Crystal & Space group & System & Functional & Remark & Result \\
\hline
tetragonal AlGaSb2 & No. 115 & Ti_Ga, an ordered alloy, in the growth that favours it most, with chemical potentials relative to the elements of -1.04 eV for Ti and -0.25 eV for Ga & r²SCAN+rVV10 with HSE06 band edges & not checked against measurements & formation energy in the +1 charge state with the Fermi level at the valence band maximum 1.39 eV; formation energy in the 0 charge state with the Fermi level at the valence band maximum 1.68 eV; formation energy in the -1 charge state with the Fermi level at the valence band maximum 2.53 eV; defect formation energy at mid-gap 1.68 eV \\
monoclinic zirconium oxide & - & Y_Zr, in the growth that favours it most, with chemical potentials relative to the elements of -8.3 eV for Y and -9.04 eV for Zr & r²SCAN with HSE06 band edges & not checked against measurements & formation energy in the +1 charge state with the Fermi level at the valence band maximum 1.16 eV \\